crystal; space group; functional; remark; net spin moment [μB/atom]
CaPbF6; P42/m; r²SCAN+rVV10; -; 0.0
Ca5Pt2Bi; I4/mcm; r2SCAN; -; 0.0
Cs3TlF4; I4/mmm; r2SCAN; -; 0.0
Lu10O11(SeO3)4; Aea2; PBEsol; -; 0.0
TiVFe2Co4; P4/mmm; r2SCAN; -; 1.6
Al2O3; C2/m; r²SCAN+U; -; 0.0
BaZnOS; Cmcm; r²SCAN+rVV10; -; 0.0
Pt4Sn7Sb6; R3; PBE; -; 0.0
Ca3Fe2O5I2; I4/mmm; r2SCAN; -; 0.0
Pa3ZrS4; R-3m; r2SCAN; the magnetic order is undecided; 0.0
Mn3Cl8; C2/m; r²SCAN+rVV10; the magnetic order is undecided; 0.3
UNpOsB6; Pbam; r2SCAN; -; 0.0
Cu2ZnTcO6; P1; r²SCAN+rVV10; -; 0.1
LiBe2BC2; I4/mmm; r2SCAN; -; 0.0
HfW2Te4S2; Pm; r2SCAN; -; 0.0
Hf2BrCl5; Amm2; r²SCAN+rVV10; -; 0.0